r²SCAN+rVV10 gives the band of the O-H stretch of OH bonded to Hf and Zr (one mode per cell) at the reacting site after the step O-H* + ZrCl4 → O-ZrCl3* + HCl on hydroxylated monoclinic HfO2(-111), with 2.3 terminal OH and 2.3 bridging OH per nm² (1.3 nm² cell) (remark: such values missed their lab check in r2SCAN+rVV10; the product may have lower forms) a band position (harmonic approximation) of 3779 1/cm, an anharmonic frequency (Morse estimate) of 3590 1/cm and a harmonic wavenumber with deuterium substituted for hydrogen of 2750 1/cm.
PBEsol gives the band of the bend of OH bonded to two Al (the highest in wavenumber of 3 such; one mode per cell) at the reacting site after the step O-SiMe3* + Al2Me6 → O-Al2Me5* + SiMe4 (earlier: SiMe3(NMe2) binds at O-H and loses NMe2 as HNMe2) on hydroxylated α-Al₂O₃(0001) surface with 15.3 bridging OH groups per nm² (1.4 nm² supercell) (remark: such values missed their lab check in r2SCAN+rVV10; the product may have lower forms) a band position (harmonic approximation) of 1034 1/cm.
PBEsol at r²SCAN's lattice gives a nearest-neighbor Beᵢ–Mn_Ga pair in GaN (charge +1, Cs symmetry, local vibrational mode: the highest of 7) a harmonic wavenumber ν̃ of 860 1/cm.
r²SCAN+rVV10 predicts that the band of the bend of CH bonded to two C and two Mo (mixed with the C-C stretch of CH bonded to two C and Mo; C-C stretch of CH bonded to two C and two Mo; the 2nd highest in wavenumber of 7 such; one mode per cell) at the reacting site after the step RuCp2 → Ru(C5H5)* + C5H5* on bare (110)-oriented Mo (1.1 nm² supercell) (remark: such values missed their lab check in r2SCAN+rVV10; the product may have lower forms) has a band position (harmonic approximation) of 1292 1/cm.
r²SCAN+rVV10 predicts that the band of the rock of CH2 bonded to two C (mixed with the skeletal bend at Ir bonded to four C and two O; Ir-C stretch of CH bonded to two C and Ir; the 5th highest in wavenumber of 5 such; one mode per cell) at the reacting site after the step O-H* + Ir(EtCp)(cod) → O-Ir(cod)* + EtCpH (cod = 1,5-cyclooctadiene) on α-cristobalite SiO₂(101) with a single-silanol density of 4.9 nm⁻² (1.6 nm² supercell) (remark: such values missed their lab check in r2SCAN+rVV10; the product may have lower forms; less sure, as it couples to atoms that were held) has a band position (harmonic approximation) of 420 1/cm and a harmonic wavenumber with deuterium substituted for hydrogen of 380 1/cm.
PBEsol predicts that the band of the Ge-H stretch of GeH bonded to three Ge (one mode per cell) at the reacting site after the step PH3(g) → PH2* + H* (at the two atoms of one dimer (bare Ge and bare Ge)) on clean Ge(001)-2×1 (2.6 nm² cell) (remark: the product may have lower forms) has a band position (harmonic approximation) of 1991 1/cm.
r2SCAN predicts that C on B's site next to C on N's site in h-BN (P63/mmc) (at the measured lattice, charge 0, C2v symmetry, local vibrational mode: the only one, shared by the defect's C and C) (remark: may lie within the host's longitudinal optical band) has a harmonic wavenumber ν̃ of 1587 1/cm.
RPBE at r²SCAN's lattice predicts that a nearest-neighbor Si_Zr–Hf_Zr pair in monoclinic ZrO₂ (charge 0, C1 symmetry, local vibrational mode: the highest of 3, mainly a stretch of O-Si) (remark: its lab check passed, but had no case like this; the structure may be metastable in r2SCAN) has a harmonic wavenumber ν̃ of 861 1/cm.
r2SCAN predicts that a nearest-neighbor V_Sc–N_O pair in cubic Sc₂O₃ (charge +4, C1 symmetry, local vibrational mode: the 4th highest of 5 found about its light atoms) (remark: its lab check passed, but had no case like this) has a harmonic wavenumber ν̃ of 776 1/cm and a harmonic vibrational frequency with the defect's ¹⁴N replaced by ¹⁵N of 762 1/cm.
rev-vdW-DF2 gives the band of the B-H stretch of BH bonded to B and Si (one mode per cell) at the reacting site after the step Si-H* + B2H6 → Si-B2H5* + H2 on H-terminated Si(100)-(2×1) (one H per dimer atom) (1.2 nm² supercell) (remark: the product may have lower forms) a band position (harmonic approximation) of 2550 1/cm.
r²SCAN+rVV10 gives the band of the Ir-O stretch of O bonded to Ir and Mo (one mode per cell) at the reacting site after the step MoOCl4 → MoOCl3* + Cl* on bare (111)-oriented Ir (1.0 nm² supercell) (remark: such values missed their lab check in r2SCAN+rVV10; the product may have lower forms) a band position (harmonic approximation) of 422 1/cm.
PBEsol at r²SCAN's lattice predicts that N on As's site next to O on As's site in zinc-blende GaAs (F-43m) (charge +1, Cs symmetry, local vibrational mode: the 2nd highest of 6) has a harmonic vibrational frequency (64-site supercell, single k-point) of 427 1/cm.
PBEsol gives the band of the Al-O stretch of OH bonded to Al (2 modes per cell) at the reacting site after the step O-H* + HfCl4 → O-HfCl3* + HCl on OH/H-terminated AlN(101̄0) (one OH on each surface Al, one H on each surface N) (0.9 nm² supercell) (remark: the product may have lower forms) an intensity-weighted mean harmonic frequency of 791 1/cm.
PBEsol gives a nearest-neighbor V_S–N_S pair in 2H-MoS₂ (2H polytype, at the measured lattice, charge -1, C3v symmetry, local vibrational mode: the highest of 2, 2-fold degenerate) a harmonic wavenumber ν̃ of 661 1/cm.
r²SCAN+rVV10 gives the band of the rock of CH3 bonded to Si (the 3rd highest in wavenumber of 3 such; one mode per cell) at the reacting site after the step SiMe3Cl → SiMe3* + Cl* on clean TiN(100) (1.2 nm² supercell) (remark: such values missed their lab check in r2SCAN+rVV10; the product may have lower forms) a band position (harmonic approximation) of 684 1/cm and a harmonic wavenumber with deuterium substituted for hydrogen of 515 1/cm.
rev-vdW-DF2 gives the band of the Si-O stretch of OH bonded to Si (mixed with the rock of CH3 bonded to Si; 2 modes per cell) at the reacting site after the step O-H* + SiMe3(NMe2) → O-SiMe3* + HNMe2 on 4H-SiC(0001) with 1 ML of OH atop the surface Si atoms (1.0 nm² supercell) (remark: an idealized termination; the product may have lower forms) an intensity-weighted mean harmonic frequency of 840 1/cm.
PBEsol gives the band of the rock of CH3 bonded to C (mixed with the twist of CH2 bonded to C and two Ru; the 4th highest in wavenumber of 4 such; one mode per cell) at the reacting site after the step ZnEt2 → ZnEt* + Et* on Ru(0001) with 0.25 ML of O in hcp hollows, (2×2) (1.0 nm² supercell) (remark: such values missed their lab check in r2SCAN+rVV10; the product may have lower forms) a band position (harmonic approximation) of 824 1/cm.
rev-vdW-DF2 predicts that the band of the scissor of PH2 bonded to Si (one mode per cell) at the reacting site after the step PH3(g) → PH2* + H* (at the two atoms of one dimer (bare Si and bare Si)) on clean Si₀.₇₅Ge₀.₂₅(001)-(2×1) surface (2.4 nm² supercell) (remark: the product may have lower forms) has a band position (harmonic approximation) of 1045 1/cm.
rev-vdW-DF2 predicts that the band of the rock of CH3 bonded to N (the 3rd highest in wavenumber of 4 such; 3 modes per cell) at the reacting site after the step N-H* + Hf(NMe2)4 → N-Hf(NMe2)3* + HNMe2 on a-Si₃N₄ surface model with NH₂ and NH terminations (areal densities of 4.3 and 4.3 nm⁻², respectively) (1.2 nm² supercell) (remark: such values missed their lab check in r2SCAN+rVV10; one small patch, and a learned potential made the glass; the product may have lower forms) has an intensity-weighted mean harmonic frequency of 1118 1/cm.
HSE06 predicts that a nearest-neighbor V_Se–N_Se pair in 2H-WSe₂ (2H polytype, at the measured lattice, charge -1, C1 symmetry, local vibrational mode: the 2nd highest of 4) (remark: the ground state's spin is unsure) has a harmonic wavenumber ν̃ of 600 1/cm.
PBEsol at r²SCAN's lattice predicts that a nearest-neighbor F_O–B_Mg pair in MgO (charge 0, Cs symmetry, local vibrational mode: the 2nd highest of 2, an asymmetric O-B-O stretch) (remark: its lab check passed, but had no case like this) has a harmonic wavenumber ν̃ of 843 1/cm.
RPBE at r²SCAN's lattice predicts that a nearest-neighbor Hᵢ–V_O pair in tetragonal SrTiO₃ (I4/mcm) (charge +1, Cs but nearly C2v symmetry, local vibrational mode: the highest of 3) (remark: the perfect host has unstable modes in r2SCAN; the H fills the vacancy; rough, as the stretch pulls hard on its neighbours) has a harmonic vibrational frequency (70-site supercell, single k-point) of 1284 1/cm.
r2SCAN gives a nearest-neighbor Hᵢ–Hᵢ pair in α-SnO (P4/nmm) (charge +2, C1 symmetry, local vibrational mode: the 4th highest of 6, a bend or wag of H across its bond to O) (remark: the structure may be metastable in r2SCAN) a harmonic wavenumber ν̃ of 1012 1/cm, a wavenumber ν̃ in the harmonic approximation for ²H on both H sites of the defect of 733 1/cm and a harmonic wavenumber after ¹⁶O → ¹⁸O isotopic substitution of one oxygen atom 0.98 Å from the defect's hydrogen of 1010 1/cm.
PBEsol at r²SCAN's lattice gives a nearest-neighbor Si_Hf–F_O pair in ordered Hf₀.₅Zr₀.₅O₂ (Pc) (polar orthorhombic phase, Hf and Zr in alternate (001) planes, charge +1, at a 3-fold site of O, C1 symmetry, local vibrational mode: the 2nd highest of 3, mainly a stretch of O-Si) (remark: its lab check passed, but had no case like this) a harmonic wavenumber ν̃ of 898 1/cm.